With DFT-r2SCAN, we obtain for K2NHS2O7 in No. 14 an energy separation ΔE to the next valence band of 0.00 eV.
With r²SCAN+rVV10, we obtain for Tl5Br2F3 in No. 12 an energy separation ΔE to the next valence band of 0.48 eV.
With DFT-r2SCAN, we obtain for Ba2SrUO6 in P21/c an energy separation ΔE to the next valence band of 0.00 eV.
With r²SCAN+rVV10, we obtain for RbKTe2 in No. 189 an energy separation ΔE to the next valence band of 0.00 eV.